Calculated properties

[r²SCAN+rVV10//rev-vdW-DF2] Ru(cyclo[C(CH2CH2)CHCHCHCH])(dmpd) adsorbed on Ru(10-11), dmpd: 2,4-dimethylpentadienyl (remark: the same calculation in rev-vdW-DF2 missed its lab check): E_form (ref. Ru(s), CH4(g), H2(g)) = 10.46 eV
[transition-state theory on rev-vdW-DF2//r²SCAN+rVV10] TiN(111) + 1 ML O (next-layer N sites) + 1/3 ML H (on O), MoCl5 adsorbed on a full inhibitor layer of trimethoxy(propyl)silane (bound by Si(nPr)(OMe)3 + H* → SiC5H13O2* + CH4O; 1.8 per nm²), less one molecule per cell,, 1.62 nm² supercell, gas pressure 10 Pa (remark: not checked against measurements; each molecule is taken to wait as the bound ion; the adsorbed precursor is ionized, so this holds only at about one per cell; with estimated vibrations): log10 θeq of the intact molecule at 400 °C, neglecting reactions = -0.1
[r²SCAN+rVV10] H-free amorphous silicon oxycarbide with 9 at.% C (Si42C10O64 model), reaction Si-O + HF → Si-F + H-O of one molecule with one Si-O bond, bond with the minimum transition-state energy among those sampled (remark: barely checked against measurements; the glass is a bond-switching model; probably about 0.2 eV too low, to judge by coupled cluster on molecules): ETS − E(lowest state of the molecule beside the bond) = 0.38 eV
[HSE06] monoclinic hafnium oxide, manganese atom occupying a hafnium lattice site, total spin moment of 5 μB in the +2 charge state and 4 μB in the +1 charge state (remark: the spin is unsure): configuration-coordinate difference ΔQ between the q = +2 and q = +1 equilibrium geometries = 3.18 amu^½ Å, largest shift in atomic position between the relaxed +2 and +1 charge states = 0.16 Å
[r²SCAN-D4//PBE0-D3(BJ)] the gas-phase reaction Sn(OEt)4 + H2O → Sn(OH)(OEt)3 + EtOH (remark: not checked against measurements; the saddle lies below the separated products; the reactants first form a complex; the barrier from the reactants' complex may be much higher): single-step enthalpy of the transition state relative to separated reactants at 298 K = -26.8 kJ/mol
[a mean-field microkinetic model on optB88-vdW//rev-vdW-DF2 (worse than guessing on published processes)] thermal ALD of CoAl on Al/Co-terminated CoAl(110) from Co(iPr-amd)2, then Al(CH3)3, doses: 10 Pa for 2 s then 100 Pa for 10 s, with 5 s purges, iPr-amd: N,N'-diisopropylacetamidinate (remark: this model missed its lab check; the precursor already loosens a ligand as it lands; the model has no sink for the precursor's carbon, so any that stays limits growth; the cycles deposit an excess of the co-reactant's metal, with solid C favoured; the co-reactant alone keeps depositing its own metal): net number of Al atoms deposited per unit area per cycle at 400 °C = 2.5 atoms/nm², net number of Co atoms deposited per unit area per cycle at 400 °C = 0.00 atoms/nm²
[RPBE at r²SCAN's lattice] α-alumina (space group R-3c, rhombohedral), hydrogen–magnesium defect pair (H_i–Mg_Al), charge +2, C1 symmetry, local vibrational mode: the highest of 3, mainly a stretch of O-H (remark: rough, as the stretch pulls hard on its neighbours): harmonic wavenumber = 3006 1/cm
[LAK on r²SCAN geometries] amorphous phase of In-Ga-Zn-O with 4:2:3 cation stoichiometry, Ga atom (bonded to 4 O at 1.83 to 1.90 Å) (the higher in coupling of 2 such), pristine, quenched model 3 (remark: such values missed their lab check; a learned potential made the glass; the sign means little, as η is near 1): ⁷¹Ga quadrupolar coupling constant C_Q = 16.8 MHz
[HSE06] amorphous Ga-Zn mixed oxide with a molar Ga-to-Zn ratio of 2:1, O vacancy holding one H (charge 0; as H on metal; the missing O was bonded to 2 Ga and 2 Zn; nearest metals Zn at 1.7 Å, Ga at 2.1 Å, Zn at 2.4 Å, Ga at 2.5 Å and Ga at 3.5 Å) (remark: not checked against measurements; a learned potential made the glass): relative energy E_rel (zero at the mean of the two neighboring charge states, positive for a never-stable form) = 1.07 eV
[RPBE//rev-vdW-DF2] Ni(111) with adsorbed BCl3 (remark: the same calculation in rev-vdW-DF2 missed its lab check): Ead (negative = bound) = 0.16 eV, energy of formation from HCl(g), BH3(g) and H2(g) = -1.97 eV
[r2SCAN] InGaZnO4 (IGZO) (space group P2/m, monoclinic), nitrogen atom occupying an oxygen lattice site, ordered-cation model, ground-state structure for each q (remark: not checked against measurements): relaxation volume of the defect with charge 0 = 1.9 Å³
[HSE06] 4H-silicon carbide (space group P63mc, hexagonal), fluorine–vacancy defect pair (F_i–V_Si), 4H polytype, charge -2, spin 1/2, on the quasi-cubic site of Si, about Cs symmetry, nucleus: F with 1 C at 1.42 Å, part of the defect, 2.37 Å from the atom with the most spin (remark: in a test radical the isotropic part was over 25% off the all-electron value): ¹⁹F isotropic hfc constant = 129 MHz, ¹⁹F dipolar hyperfine coupling T (A∥ = A_iso + 2T) = 60.8 MHz
[r²SCAN+rVV10] HfCl4 adsorbed on the clean RuAl(110) surface, molecularly adsorbed at 1.00 per nm² (remark: this method missed its lab check; at best metastable, as a reacted form is lower in r2SCAN+rVV10): energy of adsorption, negative when adsorption is favorable = -2.58 eV
[ωB97M-V//ωB97X-D3(BJ)] gaseous RhCp(CO)⁻, anion of: carbonyl(cyclopentadienyl)rhodium: multiplicity of the electronic ground state = 2
[HSE06] Mg in place of Al in the a-Al2O3 stack between Mo(110) electrodes, with an added 6.2 O/nm², 2.5 Å from the outermost electrode plane at interface 1, site bonded to 5 O, 8.9×10¹³ cm⁻² (remark: one site in one model; a hybrid's energy for a metal is a doubtful reference; not checked against measurements): formation energy at the electrode's Fermi level (against hcp Mg and fcc Al) = 0.50 eV
[r²SCAN+rVV10] clean (111) surface of copper, reaction [C4H9S]* + Hf(OtBu)4 → OtBu* + [C4H9S]Hf(OtBu)3* (Hf(OtBu)4 = tetrakis(tert-butoxo)hafnium) at a full inhibitor layer of butanethiol (bound by BuSH → C4H9S* + ½ H2; 6.1 per nm²), less one molecule per cell,, 1.48 nm² supercell (remark: a surface atom is drawn up, over an unknown barrier; an inhibitor lifts off the surface, over an unknown barrier; an unconfirmed saddle): Bader charge on the reacting Cu atom in the transition state = 0.48 e, Bader charge on the reacting S atom in the transition state = -0.52 e, Bader charge on the reacting Hf atom in the transition state = 2.51 e, Bader charge on the reacting O atom in the transition state = -1.16 e
[ωB97M(2) with measured sublimation enthalpies] reaction MoH2(EtCp)2(g) + 14 H2O2(g) → Mo(s) + 14 CO2(g) + 24 H2(g) (remark: the same calculation in ωB97M-V missed its lab check): heat of reaction at 298 K (ΔH) = -38.86 eV
[PBEsol] theta-CuAl2 (space group I4/mcm), Li on Al's site (remark: not checked against measurements): trace of the relaxation volume tensor = -0.7 Å³, slope of the defect formation energy versus biaxial strain in the (001) plane (tensile positive) = -18 meV/%, slope of defect formation energy vs. axial tensile strain, uniaxial stress in the [100] direction = -6 meV/%
[rev-vdW-DF2 on r²SCAN+rVV10 geometries] a-GeO2, reaction Ge-O + H2 → Ge-H + H-O of one molecule with one Ge-O bond, at a typical Ge–O–Ge linkage of 126°, breaking bond 1.76 Å, target Ge bonded to 4 O, leaving O to 2 Ge (remark: the same calculation in r2SCAN+rVV10 missed its lab check on reaction energies; a learned potential made the glass; reducing the cations instead may be far more favourable): energy of the product minus that of the free molecule plus the empty glass = 0.46 eV
[DD-RSH-CAM] wurtzite InN (space group P63mc), Ti on In's site (remark: a further charge may be stable; this method missed its lab check): maximum stable charge state, q_max = 1 e, lowest stable defect charge state = 0.00 e
[LAK + Landauer transport] N solute at the Σ9 (221)[1-10] STGB in fcc Ir, interstitial site, solute coverage 1.13 atoms/nm² (remark: the same calculation in r2SCAN missed its lab check on pure metals' clean boundaries; may not be converged): ΔγGB (specific resistance change from the clean GB) = 0.037 fΩ m², area-specific resistance = 0.712 fΩ m², mean probability of electron backscattering at the interface = 57.8 %, Landauer conductance per unit cross-sectional area = 0.8123 ×10¹⁵ S/m²
[ωB97X-D3(BJ)] reactant complex of the gas-phase ligand exchange Rh(CH2CHCHCH2)Cp + AlH3 → RhH(CH2CHCHCH2) + AlH2Cp, singlet state: d(Rh–C) for the bond broken by the reaction = 2.17 Å, Mayer bond order of the Rh–C bond broken in the reaction = 2.01, d(Al–H) for the bond broken by the reaction = 1.89 Å, Mayer bond order of the Al–H bond broken in the reaction = 0.29, separation of the rhodium and hydrogen atoms between which the reaction forms a bond = 1.59 Å, MBO(Rh–H) for the bond formed during the reaction = 0.64
[r2SCAN] GaAs (gallium arsenide), phosphorus atom occupying a gallium lattice site, most favourable atomic arrangement for each defect charge: E(+2/+1) - E_VBM = 0.42 eV, pressure coefficient of the energy separation from the VBM up to the (+2/+1) level = 12 meV/GPa, d(EC − ET)/dp, +2/+1 level = 99 meV/GPa
[binary-encounter-Bethe (BEB) theory on Hartree-Fock orbitals with an ωB97M-V threshold] gaseous WH2F, name: fluorodihydridotungsten (remark: not checked against measurements; Hartree-Fock's electronic state may differ from DFT's): total electron-impact ionization cross section Q_ion(10 eV) = 0.0978 Å², total electron-impact ionization cross section Q_ion(12 eV) = 0.359 Å², total electron-impact ionization cross section Q_ion(15 eV) = 1.22 Å², total electron-impact ionization cross section Q_ion(20 eV) = 2.73 Å², total electron-impact ionization cross section Q_ion(30 eV) = 4.84 Å², total electron-impact ionization cross section Q_ion(50 eV) = 6.38 Å²
[optB88-vdW//rev-vdW-DF2] the reaction SiCl3OCH(CH3)2* → SiCl2OCH(CH3)2* + Cl* on Si/Ti-terminated C54-TiSi2(131) (axes a < b < c) (remark: not checked against measurements): reaction energy relative to isolated adsorbed species, without coadsorbate interactions = -2.36 eV
[RPBE ΔSCF on r²SCAN+rVV10 geometries] pristine tungsten (110) substrate, Cl atom (bonded to 3 W of the surface; one of 3 alike) of reacted Si(nPr)Cl3 (split into C3H7Si (on W) and 3 × Cl (on W)), at a coverage of 0.88/nm² (remark: its lab check passed, but had no case like this; other products may be lower): Cl 2p3/2 BE (vs. EF, one-point calibration to experiment) = 199.66 eV
[rev-vdW-DF2] Al adatom on a free-standing 1H-NbS2 monolayer containing a single top-layer S vacancy (remark: the same calculation in r2SCAN+rVV10 missed its lab check): E_ads at the most favorable site, referenced to the isolated atom, positive for binding = 3.54 eV, transition-state energy for penetration relative to the free atom = -1.19 eV, energy relative to bulk Al at its deepest site = -0.20 eV, formation energy of the pass-through transition state, referenced to bulk Al = 2.15 eV, lowest-energy-site energy with respect to an adatom on the pristine monolayer = 0.28 eV, relative energy of the pass-through transition state (zero: adatom on pristine sheet) = 2.63 eV
[rev-vdW-DF2] Se-site I in free-standing 2H-WSe2 single layer (remark: not checked against measurements): E_f^0 referenced to solid iodine and solid selenium = 2.36 eV
[ωB97M-V/SMD//B3LYP-D4] the second transition state in the aqueous cleavage of the Si-O bond of Si(OSiH3)(OH)2-OSiH3 (a cluster model of SiO2) by F⁻, 3 further explicit waters, etchant at 1 mol/L, associative path; at this point: Si-O breaks: Wiberg bond index (WBI) for the Si-O bond to the departing group = 0.18, IAO charge on the central Si atom = 1.94 e, IAO-derived partial atomic charge on the O being displaced = -1.03 e
[ωB97X-D3(BJ)] gaseous Ti(CF3)Cl3⁺, doublet, rearranged, cation of: trichloro(trifluoromethyl)titanium: zero-point energy = 0.469 eV, lowest normal-mode frequency (harmonic) = 27 1/cm, highest vibrational frequency in the harmonic approximation = 1412 1/cm
[r²SCAN + spin-orbit coupling + Boltzmann transport with a constant relaxation time] RuSn2 (space group I4/mcm), r2SCAN structure (remark: the same calculation in r2SCAN missed its lab check on Hall coefficients for a constant mean free path; a component's sign depends on the scattering that is assumed): ordinary RH at 295 K (H ∥ a, low-field limit, negative if electron-like) = 2.07 ×10⁻¹⁰ m³/C, initial slope dρ_H/dB of the ordinary Hall resistivity at 295 K for B ∥ c (negative if electron-like) = 0.623 ×10⁻¹⁰ m³/C, direction-averaged initial slope dρ_H/dB of the ordinary Hall resistivity at 295 K (negative if electron-like) = 1.58 ×10⁻¹⁰ m³/C
[r²SCAN+rVV10//rev-vdW-DF2] SiCl3CH3(ads) → SiCl2CH3(ads) + Cl(ads) on HfSi(210) (Si termination, b < c < a setting) (remark: not checked against measurements): reaction energy relative to isolated adsorbed species, without coadsorbate interactions = -1.79 eV